Q: What does r2SCAN+rVV10 give for NiCp2 adsorbed on bare CoSi2(111), ending in a Si-Co-Si trilayer (molecular adsorption, coverage 0.91 nm⁻²) (remark: partly dissociated, with a bond stretched by over 18%)?
A: The shortest Ni_ads–Co_surf bond distance is 2.77 Å, the shortest Ni_ads–Si_surf bond distance is 2.30 Å, the shortest C_ads–Co_surf bond distance is 2.19 Å, the shortest C_ads–Si_surf bond distance is 2.00 Å, the shortest H_ads–Co_surf bond distance is 1.71 Å and the largest adsorption-induced change in Ni-C bond length is 1.988 Å.